Computed values

HSE06 on r²SCAN+rVV10 geometries predicts that P21/c monoclinic Hf0.5Zr0.5O2 in which Se occupies 6.25% of the anion sites (stress-free, one quasi-random Hf16Zr16O60Se4 cell) (remark: not checked against measurements) has a theoretical energy band gap (counting any defect levels) of 2.7 eV.
HSE06 on r²SCAN+rVV10 geometries predicts that the zinc-blende phase of Al0.75Sc0.25N in which hafnium substitutes for 4.17% of the cations and carbon for 4.17% of the anions (stress-free, one quasi-random Al34Sc12Hf2C2N46 cell) (remark: this method missed its lab check) has a theoretical energy band gap (counting any defect levels) of 3.2 eV.
r²SCAN gives N-doped antipolar Pbca Hf0.5Zr0.5O2 (3.12% of anion sites) with charge-compensating vacancies on 1.56% of the O sites (clamped to the polar phase's (111) plane at 0% biaxial strain, in its own lowest orientation, one quasi-random Hf16Zr16O61N2 cell) (remark: not checked against measurements) a theoretical energy band gap (counting any defect levels) of 3.7 eV.
HSE06 on r²SCAN+rVV10 geometries gives polar o-ZrO2 co-doped on the cation sublattice with Sr (3.12%) and W (3.12%) (stress-free, one quasi-random Zr30SrWO64 cell) (remark: not checked against measurements) a theoretical energy band gap (counting any defect levels) of 3.9 eV.
r²SCAN gives t-ZrO2:Sc (P42/nmc) with 12.5% Sc on the cation sublattice and 3.12% charge-compensating V_O on the O sublattice (clamped to the polar phase's (111) plane at +2% biaxial strain, in its own lowest orientation, one quasi-random Zr28Sc4O62 cell) (remark: not checked against measurements; the tetragonal cell is distorted, and is tetragonal only on average) a theoretical energy band gap (counting any defect levels) of 4.4 eV.
GGA-PBEsol gives Ge/Ti co-doped tetragonal ZrO2 (P42/nmc) with 3.12% Ge and 3.12% Ti on the cation sites (stress-free, one quasi-random Zr30GeTiO64 cell) (remark: not checked against measurements) a theoretical energy band gap (counting any defect levels) of 3.4 eV.
HSE06 on r²SCAN+rVV10 geometries predicts that planar-constrained hexagonal h-GaN with 12.5% of the cations replaced by Zn and 12.5% by Sn (stress-free, one quasi-random Ga36Zn6Sn6N48 cell) (remark: this method missed its lab check) has a theoretical energy band gap (counting any defect levels) of 1.7 eV.